CaO8Re2(0001) surface [P-3m1, no. 164] by r2SCAN meta-GGA => surface formation energy 0.09 J m⁻²
CaO9V4(001) surface [P4/n, no. 85] by r2SCAN meta-GGA => surface formation energy 0.52 J m⁻²
Mo2N6Nb3Sc(11-22) surface [P-6, no. 174] by r2SCAN meta-GGA => surface formation energy 2.82 J m⁻²
BeCuGaSe3(010) surface [Cc, no. 9] by r2SCAN+rVV10 => surface formation energy 0.60 J m⁻²